ordered ScSe<sub>0.25</sub>S<sub>0.75</sub> (space group P6<sub>3</sub>/mmc) was studied in r²SCAN, where its Im ε<sub>inter</sub> at ħω = 0.5 eV equals 94, its Im ε<sub>inter</sub> at ħω = 0.75 eV equals 36, its Im ε<sub>inter</sub> at ħω = 1 eV equals 20, its Im ε<sub>inter</sub> at ħω = 1.25 eV equals 30, its Im ε<sub>inter</sub> at ħω = 1.5 eV equals 16 and its Im ε<sub>inter</sub> at ħω = 2 eV equals 3.7.
Fe1 Mn2 Rh3 (space group P4/mmm) was studied in r²SCAN, where its Im ε<sub>inter</sub> at ħω = 3 eV equals 16 and its Im ε<sub>inter</sub> at ħω = 5 eV equals 8.3.
As2 Ba1 Ni1 Rh1 (space group I-4m2) was studied in r²SCAN, where its Im ε<sub>inter</sub> at ħω = 0.5 eV equals 41, its Im ε<sub>inter</sub> at ħω = 0.75 eV equals 26, its Im ε<sub>inter</sub> at ħω = 1 eV equals 16, its Im ε<sub>inter</sub> at ħω = 1.25 eV equals 10, its Im ε<sub>inter</sub> at ħω = 1.5 eV equals 8.3 and its Im ε<sub>inter</sub> at ħω = 2 eV equals 8.2.
Within r²SCAN, Sc5MgGa4 (space group P4/mmm) is found to have an Im ε<sub>inter</sub> at ħω = 3 eV of 12 and an Im ε<sub>inter</sub> at ħω = 5 eV of 8.9.
Au1 Ca4 Cu1 N2 (space group Amm2) was studied in r²SCAN, where its Im ε<sub>inter</sub> at ħω = 0.5 eV equals 9.8, its Im ε<sub>inter</sub> at ħω = 0.75 eV equals 1.7, its Im ε<sub>inter</sub> at ħω = 1 eV equals 3.0, its Im ε<sub>inter</sub> at ħω = 1.25 eV equals 11, its Im ε<sub>inter</sub> at ħω = 1.5 eV equals 20 and its Im ε<sub>inter</sub> at ħω = 2 eV equals 12.
Within r²SCAN, Rh6 Zn5 Zr1 (space group Cmmm) is found to have an Im ε<sub>inter</sub> at ħω = 3 eV of 15 and an Im ε<sub>inter</sub> at ħω = 5 eV of 8.3.
Within r²SCAN, Ba1 La2 Mg3 (space group P4/mmm) is found to have an Im ε<sub>inter</sub> at ħω = 0.5 eV of 64, an Im ε<sub>inter</sub> at ħω = 0.75 eV of 39, an Im ε<sub>inter</sub> at ħω = 1 eV of 31, an Im ε<sub>inter</sub> at ħω = 1.25 eV of 25, an Im ε<sub>inter</sub> at ħω = 1.5 eV of 21 and an Im ε<sub>inter</sub> at ħω = 2 eV of 14.
B2 Ga1 Ru5 Ta2 (space group P4/mbm) was studied in r²SCAN, where its Im ε<sub>inter</sub> at ħω = 3 eV equals 23 and its Im ε<sub>inter</sub> at ħω = 5 eV equals 15.
BaPdPtSn2 (space group P4/nmm) was studied in r²SCAN, where its Im ε<sub>inter</sub> at ħω = 3 eV equals 6.2 and its Im ε<sub>inter</sub> at ħω = 5 eV equals 7.4.
Ru2 Sc3 (space group I4/mmm) was studied in r²SCAN, where its Im ε<sub>inter</sub> at ħω = 3 eV equals 12 and its Im ε<sub>inter</sub> at ħω = 5 eV equals 12.
Within r²SCAN, Ca1 Si1 (space group Pnma) is found to have an Im ε<sub>inter</sub> at ħω = 0.5 eV of 5.7, an Im ε<sub>inter</sub> at ħω = 0.75 eV of 10, an Im ε<sub>inter</sub> at ħω = 1 eV of 12, an Im ε<sub>inter</sub> at ħω = 1.25 eV of 10, an Im ε<sub>inter</sub> at ħω = 1.5 eV of 7.1 and an Im ε<sub>inter</sub> at ħω = 2 eV of 11.
Within r²SCAN, Ag5 Se1 (space group P-62m) is found to have an Im ε<sub>inter</sub> at ħω = 3 eV of 11 and an Im ε<sub>inter</sub> at ħω = 5 eV of 6.4.
B2 Ru1 Sc1 (space group Pnma) was studied in r²SCAN, where its Im ε<sub>inter</sub> at ħω = 3 eV equals 15 and its Im ε<sub>inter</sub> at ħω = 5 eV equals 10.
B4 Rh4 Th1 (space group P4<sub>2</sub>/nmc) was studied in r²SCAN, where its Im ε<sub>inter</sub> at ħω = 3 eV equals 13 and its Im ε<sub>inter</sub> at ħω = 5 eV equals 11.
Al1 Ca2 Ga1 Ir2 (space group Ibam) was studied in r²SCAN, where its Im ε<sub>inter</sub> at ħω = 3 eV equals 13 and its Im ε<sub>inter</sub> at ħω = 5 eV equals 4.8.
Within r²SCAN, ScRh2Sb (space group Fm-3m) is found to have an Im ε<sub>inter</sub> at ħω = 3 eV of 19 and an Im ε<sub>inter</sub> at ħω = 5 eV of 11.
Within r²SCAN, Bi1 Cu2 Pd9 (space group P4/mmm) is found to have an Im ε<sub>inter</sub> at ħω = 0.5 eV of 141, an Im ε<sub>inter</sub> at ħω = 0.75 eV of 86, an Im ε<sub>inter</sub> at ħω = 1 eV of 57, an Im ε<sub>inter</sub> at ħω = 1.25 eV of 42, an Im ε<sub>inter</sub> at ħω = 1.5 eV of 33 and an Im ε<sub>inter</sub> at ħω = 2 eV of 20.
As1 Pt2 (space group P6<sub>3</sub>/mmc) was studied in r²SCAN, where its Im ε<sub>inter</sub> at ħω = 3 eV equals 15 and its Im ε<sub>inter</sub> at ħω = 5 eV equals 8.3.
Cu5 La2 Pd5 (space group Pmmm) was studied in r²SCAN, where its Im ε<sub>inter</sub> at ħω = 3 eV equals 12 and its Im ε<sub>inter</sub> at ħω = 5 eV equals 6.0.
Ga1 Ge1 Te2 Y4 (space group P2/m) was studied in r2SCAN+rVV10, where its Im ε<sub>inter</sub> at ħω = 0.5 eV equals 32, its Im ε<sub>inter</sub> at ħω = 0.75 eV equals 22, its Im ε<sub>inter</sub> at ħω = 1 eV equals 16, its Im ε<sub>inter</sub> at ħω = 1.25 eV equals 13, its Im ε<sub>inter</sub> at ħω = 1.5 eV equals 11 and its Im ε<sub>inter</sub> at ħω = 2 eV equals 8.1.
Within r²SCAN, Pd3 Sn1 Sr3 (space group Cmcm) is found to have an Im ε<sub>inter</sub> at ħω = 0.5 eV of 67, an Im ε<sub>inter</sub> at ħω = 0.75 eV of 47, an Im ε<sub>inter</sub> at ħω = 1 eV of 31, an Im ε<sub>inter</sub> at ħω = 1.25 eV of 20, an Im ε<sub>inter</sub> at ħω = 1.5 eV of 16 and an Im ε<sub>inter</sub> at ħω = 2 eV of 10.
Within r²SCAN, Nb14MoIr (space group P4/mmm) is found to have an Im ε<sub>inter</sub> at ħω = 0.5 eV of 86, an Im ε<sub>inter</sub> at ħω = 0.75 eV of 43, an Im ε<sub>inter</sub> at ħω = 1 eV of 28, an Im ε<sub>inter</sub> at ħω = 1.25 eV of 29, an Im ε<sub>inter</sub> at ħω = 1.5 eV of 28 and an Im ε<sub>inter</sub> at ħω = 2 eV of 27.
rock-salt YSe (space group Fm-3m) was studied in r²SCAN, where its Im ε<sub>inter</sub> at ħω = 0.5 eV equals 3.6, its Im ε<sub>inter</sub> at ħω = 0.75 eV equals 2.0, its Im ε<sub>inter</sub> at ħω = 1 eV equals 1.8, its Im ε<sub>inter</sub> at ħω = 1.25 eV equals 1.7, its Im ε<sub>inter</sub> at ħω = 1.5 eV equals 1.7 and its Im ε<sub>inter</sub> at ħω = 2 eV equals 1.4.
Cu1 Ga2 Ti2 (space group P4/mbm) was studied in r²SCAN, where its Im ε<sub>inter</sub> at ħω = 0.5 eV equals 60, its Im ε<sub>inter</sub> at ħω = 0.75 eV equals 29, its Im ε<sub>inter</sub> at ħω = 1 eV equals 32, its Im ε<sub>inter</sub> at ħω = 1.25 eV equals 27, its Im ε<sub>inter</sub> at ħω = 1.5 eV equals 28 and its Im ε<sub>inter</sub> at ħω = 2 eV equals 23.